Task: estimate the rVV10 result for Y2In2Se3S3 [Cm].
Answer: calculated band gap 0.64 eV

Task: estimate the HISS result for Ta3VC4 [Pm-3m].
Answer: calculated band gap 0.00 eV

Q: What does r2SCAN meta-GGA give for ε-Cu3Sn [Pmmn, no. 59] (biaxial ε∥ = -0.8%, (001) plane)?
A: The calculated band gap is 0.00 eV.
When unstrained Cu3Sn (phase not stated) is measured, the band gap is 0 eV (a metal, no gap).

Task: estimate the TASK result for hexagonal TiSiC2 [P63mc, no. 186] (at 10 GPa).
Answer: calculated band gap 1.38 eV